Simulation summary

We ran HSE06 on the (112̄0) surface plane of Al₆NiRh₃ in P3m1 (4.1 Å film) and found that its DOS within ~0.2 eV of EF is 0.559 states/eV per atom.